Simulation summary

compound, space group, observed, theory, remark, top optical phonon [cm-1]
rhombohedral PtCoO2, R-3m, "highest zone-centre phonon 728 cm⁻¹ (delafossite, A1g, highest of Raman-active modes only, Raman scattering)", HISS, without LO-TO splitting, 813